First-principles data

Task: estimate the r2SCAN+rVV10 shifted to the HSE06 gap result for Ba3 S5 Si1 (I4/mcm).
Answer: static index of refraction (electronic only) 2.21, optical dielectric constant 4.89, index of refraction at 589 nm 2.30, static electronic birefringence 0.004, birefringence (λ = 589 nm) 0.005 and V-number 20